First-principles data

HSE06 hybrid DFT run on Pm3Nd5N8 (R-3m) (remark: 4f levels left out) finished: calculated E_gap = 0.59 eV
r2SCAN meta-GGA run on GaNi6Mo (P4/mmm) finished: interband ε2 at 0.5 eV = 48, interband ε2 at 0.75 eV = 68, interband ε2 at 1 eV = 55, interband ε2 at 1.25 eV = 55, interband ε2 at 1.5 eV = 63, interband ε2 at 2 eV = 34
HSE06 hybrid DFT run on PuRhMnO6 (C2/c) finished: calculated E_gap = 1.26 eV
r²SCAN+rVV10 run on HgCdSnSe4 (I-4) finished: main component Vzz of the EFG tensor at Cd = 2.39 ×10²¹ V/m², EFG asymmetry (Cd) = 0.00, main component Vzz of the EFG tensor at Sn = -2.04 ×10²¹ V/m², EFG asymmetry (Sn) = 0.00, main component Vzz of the EFG tensor at Se = 21.9 ×10²¹ V/m², EFG asymmetry (Se) = 0.69
r2SCAN meta-GGA run on YSc2Al9 (P4/mmm) finished: formation energy = -0.46 eV atom⁻¹
HSE06 hybrid DFT run on Sr10Cu5WMo4O30 (C2/m) finished: calculated electronic band gap Eg with SOC included = 3.25 eV
r2SCAN meta-GGA run on Al3ZnPd4La2 (P-4m2) finished: calculated E_gap = 0.00 eV
r2SCAN meta-GGA run on BiMgPaO6 (P312) finished: me* in the ab plane = 3.8 mₑ, electron effective mass along c = 1.1 mₑ
r²SCAN+rVV10 run on Rb2Th2S5 (Cmce) finished: conduction-band effective mass = 0.80 mₑ
r²SCAN+rVV10 run on ZrGeTeSe3 (Cmc21) finished: Zr 4d electron count per atom (filled states) = 2.9, Zr 4d-band center vs. VBM (occupied states) = -2.93 eV, Ge 4s electron count per atom (filled states) = 1.6, Ge 4s-band center vs. VBM (occupied states) = -8.16 eV, Ge 4p electron count per atom (filled states) = 2.3, Te 5s electron count per atom (filled states) = 1.8
r²SCAN+rVV10 run on C13H16O2 (P21) finished: effective mass of electrons at an angle of 9° to [10−1] = 6.9 mₑ, effective mass of electrons at an angle of 7° to [101] = 10 mₑ
r2SCAN meta-GGA run on ReV (Pm-3m) finished: volume-normalised absorption cross-section of a small spherical particle in water over 400–700 nm = 9.1 μm²/μm³, volume-normalised absorption cross-section of a small spherical particle in water over 700–1350 nm = 4.6 μm²/μm³